Computed values

Q: What does AM05 give for NbCo [No. 221] ([111] axis strained uniaxially by +0.5%)?
A: The magnetic moment is 0.0 Bohr magnetons per atom.

Task: estimate the HSE06 result for a 2D form of Cd2BiI.
Answer: calculated direct gap Eg,dir 0.223 eV